{"formula": "amorphous Ga-Zn oxide (Ga:Zn = 2:1)", "case": "O atom (bonded to 2 Ga and 2 Zn; 2.44 Å from the defect) at interstitial H (charge -1; as H on metal; nearest metals Ga at 1.7 Å, Zn at 1.8 Å, Ga at 2.2 Å, Zn at 3.0 Å and Ga at 3.1 Å)", "xc": "r2SCAN", "remark": "not checked against measurements; a learned potential made the glass; usually not the lowest form at this charge; without the cell's charged background, about 0.2 eV higher per unit of positive charge; with the core hole its sign may differ", "initial-state ΔBE(O 1s) vs. the O mean in the defect-free film [eV]": -0.39, "O 1s BE shift (initial state only, same atom, defective minus pristine) [eV]": -0.33}
{"formula": "Ir (iridium)", "sg": "Fm-3m", "case": "solute Ag on the (111) surface, unreconstructed stepped (332) surface with 12.5 Å wide terraces separated by close-packed, {111}-microfaceted B steps, one Ag every 8.1 Å along the step direction", "xc": "PBEsol", "remark": "the same calculation in r2SCAN+rVV10 missed its lab check", "step-edge binding energy E_b (most favourable terrace site to most favourable step site, positive for attraction to the step) [eV]": 0.54, "shift in step-edge energy per unit length for terrace-to-step transfer of silver [meV/Å]": -66, "base-10 logarithm of the occupation of the most favourable step site relative to the most favourable terrace site (dilute Boltzmann approximation, 25 °C)": 9.1, "base-10 logarithm of the occupation of the most favourable step site relative to the most favourable terrace site (dilute Boltzmann approximation, 200 °C)": 5.8, "base-10 logarithm of the occupation of the most favourable step site relative to the most favourable terrace site (dilute Boltzmann approximation, 400 °C)": 4.0}